DFT results

Formula & Space group & Case & Theory & Remark & Result \\
\hline
Cu1 Ni4 Sc1 & F$\bar{4}$3m & neutral scandium vacancy, 24-atom cell & PBEsol & - & density of states within about 0.4 eV of the Fermi level 1.040 states/eV per atom \\
In2PAs & Cc & neutral In vacancy (site 2 of 4), 32-atom cell, from the pure elements & LDA & doubtful: it includes the strain energy of another functional's geometry & formation energy 4.18 eV \\
Hf2 La1 Na1 O6 & Imm2 & neutral antisite lanthanum on the hafnium sublattice, 30-atom cell & r²SCAN & - & computed widest gap near the Fermi level 3.961 eV; computed gap between filled and empty levels 0.301 eV \\
Ga1 Si1 Ti6 & P$\bar{6}$m2 & neutral titanium vacancy (site 2 of 2), 24-atom cell & r²SCAN & - & mean outward shift of the defect site's first shell of neighbours -0.051 Å; largest shift of a host atom 0.219 Å \\
Co1 Mo2 Rh1 & P4/mmm & tungsten dopant on a molybdenum site, 1 in 16 & BLYP & doubtful: it includes the strain energy of another functional's geometry & substitution energy 0.03 eV \\
Al2 O6 Pb1 Ti1 & C2/c & - & vdW-DF-C09 & - & hole mass (harmonic mean over directions) 1.452 m_e \\
A15 Nb$_{3}$Ge & - & magnesium dopant on a niobium site, 16.7% Mg & WC & - & density of states within about 0.4 eV of the Fermi level 0.722 states/eV per atom \\
Fe4 Pd3 Pt1 & Pmma & neutral iron vacancy (site 2 of 2), 32-atom cell & r²SCAN & - & density of states within about 0.4 eV of the Fermi level 0.651 states/eV per atom; spin polarisation near the Fermi level -60.83 %; net spin moment of the cell 52.47 μB; largest spin moment on one atom 3.309 μB \\
Cr1 Ir3 & Pmmn & neutral iridium vacancy (site 2 of 2), 32-atom cell & r²SCAN & - & mean outward shift of the defect site's first shell of neighbours -0.036 Å; largest shift of a host atom 0.085 Å \\
K1 Na1 O2 Zn1 & C2/c & (0 0 1) face, 6.7 Å film & PBEsol & - & surface energy 0.50 J/m² \\
Cd2 O7 P2 & P$\bar{1}$ & neutral phosphorus vacancy (site 1 of 2), 44-atom cell & N12 & - & computed gap between filled and empty levels 1.225 eV \\
GaAl3P2Sb2 & Cm & (010) surface, 4.1 Å film & r²SCAN+D3(BJ) & - & electron affinity 3.68 eV \\